Calculated properties

formula	symmetry	system	method	remark	result
Ba₃Mg₂Cu₂P₄	P3̄m1, no. 164	-	HSE06 with spin–orbit coupling	-	undoped electrical conductivity over relaxation time at 600 K 0.0086 ×10¹⁸ per Ω m s; undoped electrical conductivity over relaxation time at 900 K 0.15 ×10¹⁸ per Ω m s
SrCuPS4	I-4	-	r2SCAN and r2SCAN+rVV10	-	maximum polar-mode LO frequency ω_LO 553 cm⁻¹
rutile magnesium difluoride	-	-	r2SCAN	-	Mg root mean square displacement (1D RMSD) at 0 K 0.050 Å; F root mean square displacement (1D RMSD) at 0 K 0.059 Å
RbZnBe3F9	P-6c2	-	r2SCAN	-	nearest-neighbour bond length d(Be–F) 1.53 Å; nearest-neighbour bond length d(Zn–F) 2.02 Å; nearest-neighbour bond length d(Rb–F) 2.83 Å
PtSnTe	Pca2₁, no. 29	-	HSE06 with spin–orbit coupling	-	undoped electrical conductivity over relaxation time at 300 K 0.073 ×10¹⁸ per Ω m s; undoped electrical conductivity over relaxation time at 600 K 1.2 ×10¹⁸ per Ω m s; undoped electrical conductivity over relaxation time at 900 K 3.8 ×10¹⁸ per Ω m s
half-Heusler LuNiSb	F-43m	electrons	HSE06 with spin–orbit coupling	-	highest power factor normalised by the relaxation time at 300 K 21 ×10¹⁰ W/(m K² s); highest power factor normalised by the relaxation time at 600 K 52 ×10¹⁰ W/(m K² s); highest power factor normalised by the relaxation time at 900 K 87 ×10¹⁰ W/(m K² s)
BaAuSeF	Cmme, no. 67	-	r2SCAN	-	static relative permittivity 11.0
ScGaO₃	P6₃/mmc, no. 194	p-type conduction	HSE06 with spin–orbit coupling	-	Seebeck coefficient (1e+18 cm⁻³ doping, 900 K) 825 μV/K; Seebeck coefficient (1e+19 cm⁻³ doping, 900 K) 627 μV/K; Seebeck coefficient (1e+20 cm⁻³ doping, 900 K) 431 μV/K; Seebeck coefficient (1e+21 cm⁻³ doping, 900 K) 252 μV/K
RhTaO₄	I4₁md, no. 109	-	r2SCAN	-	refractive index for light polarized perpendicular to the c axis 2.726; index of refraction for c-polarized light 2.805
Nb₃Rh	Pm3̄n, no. 223	-	r2SCAN	-	pressure derivative of the highest mode frequency 0.7 cm-1/GPa; mode gamma of the highest-energy phonon 0.48; minimum of −∂ln ω_i/∂ln V over modes with ω_i ≥ 50 cm-1 0.48; bulk modulus B 213 GPa
LiGaW2O8	P2/c	electrons	r2SCAN with spin–orbit coupling	The electrons are so heavy that they may hop rather than move in bands, which the calculation assumes	Seebeck coefficient (1e+18 cm⁻³ doping, 600 K) -778 μV/K; Seebeck coefficient (1e+19 cm⁻³ doping, 600 K) -580 μV/K; Seebeck coefficient (1e+20 cm⁻³ doping, 600 K) -382 μV/K; Seebeck coefficient (1e+21 cm⁻³ doping, 600 K) -186 μV/K
SrZnHf₂N₄	Cmcm, no. 63	-	r2SCAN with spin–orbit coupling	The undoped crystal's own electrons and holes change the coefficient by 10 μV/K or more up to 10¹⁸ per cm³ at 900 K, and the second set's often at heavier doping and lower temperature too. Those values hang on the gap, and on giving electrons and holes the same relaxation time. r2SCAN usually makes a gap too narrow. HSE06 gives these bands a gap of 1.57 eV	thermoelectric power of the undoped crystal at 600 K -388 μV/K; thermoelectric power of the undoped crystal at 900 K -311 μV/K